Calculated properties

RuBC (space group Amm2, #38); HSE06 hybrid DFT (remark: doubtful: the cell and its end members may not have kept one structure); energy of mixing ΔE_mix (reference states: RuB2 and RuC2, both in space group Pmmn) 177.6 meV atom⁻¹
Ru2B3C (space group Fmm2, #42); DFT (PBEsol) (remark: doubtful: the cell and its end members may not have kept one structure); energy of mixing ΔE_mix (reference states: RuB2 and RuC2, both in space group Pmmn) 130.3 meV atom⁻¹